With transition-state theory on rev-vdW-DF2//r2SCAN+rVV10, we obtain for HfCl4 adsorbed on a full inhibitor layer of 1,2-ethanedithiol (bound by ethanedithiol + NH2* → C2H5S2* + NH3; 3.4 per nm²), less one molecule per cell, on a-Si<sub>3</sub>N<sub>4</sub> with an areal density of 4.3 per nm² for NH<sub>2</sub> and 4.3 per nm² for NH (slab cell with a surface area of 1.16 nm²) (remark: not checked against measurements; one patch of a glass that a learned potential made; the reference layer relaxed to a lower form; the slab has a lower form; with estimated vibrations) a Arrhenius activation energy of molecular desorption (250 °C) of 0.96 eV, a log10 of the rate constant of molecular desorption in s⁻¹ (150 °C) of 6.0, a log10 of the rate constant of molecular desorption in s⁻¹ (250 °C) of 8.2 and a log10 of the rate constant of molecular desorption in s⁻¹ (350 °C) of 9.7.

With transition-state theory on rev-vdW-DF2//r2SCAN+rVV10, we obtain for isopropanol adsorbed on clean molybdenum (110) surface (slab cell with a surface area of 1.12 nm²) (remark: this method missed its lab check on desorption) a Arrhenius activation energy of molecular desorption (250 °C) of 0.94 eV, a log10 of the rate constant of molecular desorption in s⁻¹ (150 °C) of 5.6, a log10 of the rate constant of molecular desorption in s⁻¹ (250 °C) of 7.8, a log10 of the rate constant of molecular desorption in s⁻¹ (350 °C) of 9.2 and a log10 of the rate constant of molecular desorption in s⁻¹ (450 °C) of 10.2.

With transition-state theory on r2SCAN+rVV10, we obtain for bis(ethylbenzene)molybdenum adsorbed on a full inhibitor layer of acetic acid (bound by AcOH + OH* → C2H3O2* + H2O; 3.4 per nm²) on amorphous SiO<sub>2</sub> with 4.1 OH/nm² (slab cell with a surface area of 1.45 nm²) (remark: not checked against measurements; one patch of a glass that a learned potential made; the slab has a lower form; with estimated vibrations) a Arrhenius activation energy of molecular desorption (250 °C) of 0.59 eV, a log10 of the prefactor of molecular desorption in s⁻¹ (250 °C) of 18.4, a log10 of the rate constant of molecular desorption in s⁻¹ (150 °C) of 11.4 and a log10 of the rate constant of molecular desorption in s⁻¹ (250 °C) of 12.7.

With transition-state theory on rev-vdW-DF2//r2SCAN+rVV10, we obtain for MoCl5 adsorbed on a full inhibitor layer of benzaldehyde (bound by benzaldehyde → C7H5O* + ½ H2; 2.0 per nm²) on clean tungsten (110) surface (slab cell with a surface area of 1.48 nm²) (remark: not checked against measurements; with estimated vibrations) a Arrhenius activation energy of molecular desorption (400 °C) of 1.71 eV, a log10 of the rate constant of molecular desorption in s⁻¹ (250 °C) of 2.1, a log10 of the rate constant of molecular desorption in s⁻¹ (400 °C) of 5.8 and a log10 of the rate constant of molecular desorption in s⁻¹ (550 °C) of 8.2.

With transition-state theory on optB88-vdW//r2SCAN+rVV10, we obtain for HfCl4 adsorbed on a full inhibitor layer of C6H6 (bound by C6H6 → C6H6*; 2.5 per nm²) on clean ruthenium (0001) surface (slab cell with a surface area of 1.57 nm²) (remark: not checked against measurements; with estimated vibrations) a Arrhenius activation energy of molecular desorption (250 °C) of 0.49 eV, a log10 of the rate constant of molecular desorption in s⁻¹ (150 °C) of 10.6, a log10 of the rate constant of molecular desorption in s⁻¹ (250 °C) of 11.8 and a log10 of the rate constant of molecular desorption in s⁻¹ (350 °C) of 12.5.

Calculations on tricarbonyl(cycloheptatriene)molybdenum adsorbed on amorphous Al<sub>2</sub>O<sub>3</sub> with 7.2 OH/nm² (slab cell with a surface area of 1.11 nm²) with transition-state theory on rev-vdW-DF2//r2SCAN+rVV10 (remark: not checked against measurements; one patch of a glass that a learned potential made; the slab has a lower form) yield a Arrhenius activation energy of molecular desorption (250 °C) of 0.88 eV, a log10 of the rate constant of molecular desorption in s⁻¹ (150 °C) of 8.4, a log10 of the rate constant of molecular desorption in s⁻¹ (250 °C) of 10.4, a log10 of the rate constant of molecular desorption in s⁻¹ (350 °C) of 11.8 and a log10 of the rate constant of molecular desorption in s⁻¹ (450 °C) of 12.7.

Calculations on H2O adsorbed on a full inhibitor layer of benzenethiol (bound by PhSH + OH* → C6H5S* + H2O; 4.2 per nm²) on amorphous HfO2 with 6.7 OH per nm² (1.19 nm² cell) with transition-state theory on HSE06-D3(BJ)//r2SCAN+rVV10 (remark: r2SCAN+rVV10 missed its lab check on layers' densities and losses; one patch of a glass that a learned potential made) yield a Arrhenius activation energy of molecular desorption (250 °C) of 0.89 eV, a log10 of the rate constant of molecular desorption in s⁻¹ (150 °C) of 5.9, a log10 of the rate constant of molecular desorption in s⁻¹ (250 °C) of 8.0, a log10 of the rate constant of molecular desorption in s⁻¹ (350 °C) of 9.3 and a log10 of the rate constant of molecular desorption in s⁻¹ (450 °C) of 10.3.

With transition-state theory on rev-vdW-DF2//r2SCAN+rVV10, we obtain for butanethiol adsorbed on clean platinum (111) surface (slab cell with a surface area of 1.07 nm²) (remark: this method missed its lab check on desorption; its electronic state is in doubt) a Arrhenius activation energy of molecular desorption (250 °C) of 1.61 eV, a log10 of the rate constant of molecular desorption in s⁻¹ (150 °C) of -1.2, a log10 of the rate constant of molecular desorption in s⁻¹ (250 °C) of 2.5, a log10 of the rate constant of molecular desorption in s⁻¹ (350 °C) of 5.0 and a log10 of the rate constant of molecular desorption in s⁻¹ (450 °C) of 6.7.

Calculations on MoO2Cl2 adsorbed on amorphous MoO<sub>3</sub> with 4.1 OH/nm² (model of the native oxide on Mo) (slab cell with a surface area of 1.46 nm²) with transition-state theory on r2SCAN+rVV10 (remark: not checked against measurements; one patch of a glass that a learned potential made) yield a Arrhenius activation energy of molecular desorption (250 °C) of 0.83 eV, a log10 of the prefactor of molecular desorption in s⁻¹ (250 °C) of 17.6, a log10 of the rate constant of molecular desorption in s⁻¹ (150 °C) of 7.7, a log10 of the rate constant of molecular desorption in s⁻¹ (250 °C) of 9.6, a log10 of the rate constant of molecular desorption in s⁻¹ (350 °C) of 10.9 and a log10 of the rate constant of molecular desorption in s⁻¹ (450 °C) of 11.8.

Calculations on MoO2Cl2 adsorbed on a full inhibitor layer of CF3COOH (bound by CF3COOH → C2O2F3* + ½ H2; 5.6 per nm²), less one molecule per cell, on bare TiN(100) (1.78 nm² cell) with transition-state theory on rev-vdW-DF2//r2SCAN+rVV10 (remark: not checked against measurements; with estimated vibrations) yield a Arrhenius activation energy of molecular desorption (400 °C) of 1.23 eV, a log10 of the rate constant of molecular desorption in s⁻¹ (250 °C) of 7.3, a log10 of the rate constant of molecular desorption in s⁻¹ (400 °C) of 9.9 and a log10 of the rate constant of molecular desorption in s⁻¹ (550 °C) of 11.6.